| crystal | method | calculated band gap [eV] | measured |
|---|---|---|---|
| γ-TeO2 | hybrid DFT (HSE06) | 4.25 | TeO2 (P41212): optical gap = 3.5 eV |